Computed values

LAK on r2SCAN geometries run on GaAlAs2 (P-4m2) with Se on 3.12% of the As sites (6.8×10²⁰ cm⁻³), ordered alloy, periodic array of neutral dopants, at the undoped r2SCAN lattice, no spin-orbit coupling (remark: not checked against measurements) finished: ratio of free-electron concentration to dopant concentration = 1
RPBE//r2SCAN+rVV10 run on LaCl3(10-10), reaction La* + 3 Cl* + 3 CH3SH(g) → La vacancy + La(SCH3)3(g) + 3 HCl(g) at a top La atom (originally bonded to 8 Cl), 1.96 nm² cell (remark: r2SCAN+rVV10 missed its lab check on which materials etch) finished: ΔE_overall per atom removed = 4.89 eV
r2SCAN meta-GGA run on Ge on Ti's site in amorphous Ti35Al15N50, mean over sites (remark: not checked against measurements; a learned potential made the glass; some hops don't start from their lowest state; sites were chosen for an easy hop of the host's atom) finished: activation barrier for a jump into an adjacent vacant Ti site = 0.53 eV
r2SCAN+rVV10 run on Hf₂Si₂O₅N₂ in non-crystalline form, reaction Si-N + HCl → Si-Cl + H-N of one molecule with one Si-N bond, attack on Si bonded to 2 O and 2 N, at one 1.75 Å bond chosen for a low-energy TS, the leaving N linking 3 Si with angles of 110° and 120° to that bond (remark: a learned potential made the glass) finished: calculated Eg(Γ) before the molecule arrives = 3.23 eV, calculated supercell band gap at Γ with the unreacted molecule nearby = 3.25 eV
DD-PBE0 on HSE06 geometries run on wurtzite AlN, V_N–Y_Al, charge -1, spin 1, about Cs symmetry, nucleus: N with 4 Al at 1.86 to 1.95 Å, 3.65 Å from the atom with the most spin, mean of 2 alike (remark: the ground state is unsure) finished: ¹⁴N Fermi contact hyperfine constant = 12.9 MHz, axial part b of the ¹⁴N hyperfine interaction (A∥ = a_iso + 2b) = 1.28 MHz, ¹⁴N NQCC = 0.12 MHz, spin-up minus spin-down electron count in the atom's Voronoi cell = 0.060 electrons
PBEsol + Landauer transport run on Sn at the Σ3(111)[11̄0] coherent twin boundary in fcc Rh, sitting substitutionally on Rh positions, solute excess counted as 3.2 solute atoms per nm² (remark: the same calculation in r2SCAN missed its lab check on pure metals' clean boundaries; the solute hardly binds there; the solute's site lies off the boundary plane; may not be converged) finished: solute-induced increase in specific grain boundary resistance = 0.224 fΩ m², RA = 0.302 fΩ m², electron reflection coefficient R (mean) = 39.9 %, G/A (Landauer) = 1.323 ×10¹⁵ S/m²
RPBE//r2SCAN+rVV10 run on (2×1)-reconstructed Ge(100) carrying one H on every dimer atom and 4.7 adsorbed HCl/nm², cell area 1.28 nm² (remark: a rebuilt layer, which a real surface needn't reach; r2SCAN+rVV10 missed its lab check on level shifts) finished: change in vacuum level on surface modification, aligned to the potential in the slab interior = 0.98 eV
HSE06 hybrid DFT run on monoclinic ZrO₂ (space group #14), W_Zr, charge 0, spin 1, about C1 symmetry, nucleus: W with 7 O at 2.02 to 2.20 Å, part of the defect and with the most spin (remark: transition-metal guests' couplings missed their lab check; the orbital term is left out, and may be large; the isotropic part lacks core polarization; in a test radical the isotropic part was over 25% off the all-electron value) finished: dipolar hyperfine constant T(¹⁸³W) (A∥ = A_iso + 2T) = 9.55 MHz